amorphous indium zinc oxide with an atomic In:Zn ratio of 1:1, O atom (bonded to 3 In and 1 Zn at 2.06 to 2.30 Å), defect-free, quenched sample 6
functional: LAK on r²SCAN geometries
remark: such values missed their lab check; a learned potential made the glass
quadrupole coupling C_Q of ¹⁷O: -1.76 MHz

amorphous Ga-Zn oxide (Ga:Zn = 1:1), O atom (bonded to 2 Ga and 1 Zn at 1.84 to 1.91 Å), defect-free, quenched sample 5
functional: LAK on r²SCAN geometries
remark: such values missed their lab check; a learned potential made the glass
quadrupole coupling C_Q of ¹⁷O: 5.62 MHz